{"formula": "PdCu4Zn5", "sg": "P4/mmm", "case": "(110) surface, 4.2 Å film", "xc": "PBEsol", "remark": "doubtful: the cells may differ in a second way, such as a distortion that only some of them made, so their differences needn't come from the stated change", "work function [eV]": 4.6}
{"formula": "Nb2Ru6B", "sg": "Fm-3m", "case": "(111)-oriented surface, 4.5 Å film", "xc": "r²SCAN", "work function [eV]": 5.0}